Computed values

r²SCAN+rVV10 run on polar orthorhombic HfO₂ (space group 29) with cation-site Ca at 6.25% and compensating O vacancies on 3.12% of the O sublattice, uniform switching through the tetragonal structure, (001) film, ε_biax = 0%, one quasirandom Hf₃₀Ca₂O₆₂ cell (remark: this method missed its lab check; the tetragonal structure is distorted; real films switch at far lower fields) finished: homogeneous-switching coercive field from the path's steepest slope, forward = 16.1 MV/cm, intrinsic coercive field from the maximum slope of the switching path, backward = 10.2 MV/cm
LDA run on wurtzite-type AlN doped with titanium on 8.33% of the cation sites and carbon on 8.33% of the anion sites, cell relaxed to zero stress, single Al₄₄Ti₄C₄N₄₄ SQS, all units switched together via the layered hexagonal phase (remark: the same calculation in r2SCAN+rVV10 missed its lab check; real films switch at far lower fields) finished: homogeneous-switching coercive field from the path's steepest slope, forward = 20.5 MV/cm, intrinsic coercive field from the maximum slope of the switching path, backward = 19.3 MV/cm
PBEsol run on wurtzite Al₀.₇₅Sc₀.₂₅N:Zr with 6.25% cation-site substitution and 2.08% of cation sites vacant for charge compensation, film orientation (0001), biaxial strain -1%, one Al₃₂Sc₁₂Zr₃N₄₈ SQS, switching path: uniform, via layered hexagonal (remark: the same calculation in r2SCAN+rVV10 missed its lab check; real films switch at far lower fields) finished: homogeneous-switching coercive field from the path's steepest slope, forward = 20.7 MV/cm, intrinsic coercive field from the maximum slope of the switching path, backward = 20.4 MV/cm
PBEsol run on polar orthorhombic Hf₀.₅Zr₀.₅O₂ (space group 29) with cation-site Sr at 3.12% and compensating O vacancies on 1.56% of the O sublattice, +2% biaxially strained (111) film, disorder represented by a single Zr₁₆Hf₁₅SrO₆₃ SQS, concerted polarization flip via Pbcm as the oxygens pass between cations from one side of their plane to the other (remark: the same calculation in r2SCAN+rVV10 missed its lab check; real films switch at far lower fields) finished: homogeneous-switching coercive field from the path's steepest slope, forward = 18.5 MV/cm, intrinsic coercive field from the maximum slope of the switching path, backward = 16.5 MV/cm
r2SCAN run on polar orthorhombic ZrO₂ (space group 29) with cation-site Sr at 6.25% and compensating O vacancies on 3.12% of the O sublattice, -2% biaxially strained (001) film, disorder represented by a single Zr₃₀Sr₂O₆₂ SQS, concerted polarization flip via Pbcm as the oxygens pass between cations from one side of their plane to the other (remark: the same calculation in r2SCAN+rVV10 missed its lab check; real films switch at far lower fields) finished: homogeneous-switching coercive field from the path's steepest slope, forward = 17.2 MV/cm, intrinsic coercive field from the maximum slope of the switching path, backward = 17.1 MV/cm
r²SCAN+rVV10 run on anion-doped polar o-ZrO₂ with 3.12% of the anion sites occupied by N and 1.56% of the O sites vacant as charge compensation, Zr₃₂O₆₁N₂ supercell of a (111) film at -2% biaxial strain, uniform switching path through Pbcm with oxygen crossing the cation planes (remark: this method missed its lab check; real films switch at far lower fields) finished: homogeneous-switching coercive field from the path's steepest slope, forward = 14.4 MV/cm, intrinsic coercive field from the maximum slope of the switching path, backward = 14.1 MV/cm
r2SCAN run on wurtzite GaN with Ca on 8.33% of the cation sites and Si on 8.33% of the cation sites, (0001) film at 0% biaxial strain, one quasi-random Ga40Ca4Si4N48 cell, uniform polarization reversal through the layered hexagonal structure (remark: the same calculation in r2SCAN+rVV10 missed its lab check; real films switch at far lower fields) finished: homogeneous-switching coercive field from the path's steepest slope, forward = 42.6 MV/cm, intrinsic coercive field from the maximum slope of the switching path, backward = 42.0 MV/cm
r²SCAN+rVV10 run on ZrO₂, polar orthorhombic phase (Pca21), (011) thin film, +1% biaxial misfit strain, collective polarization reversal with the roles of the polar and spacer layers interchanged (remark: this method missed its lab check; real films switch at far lower fields) finished: homogeneous-switching coercive field from the path's steepest slope, forward = 10.6 MV/cm, intrinsic coercive field from the maximum slope of the switching path, backward = 10.5 MV/cm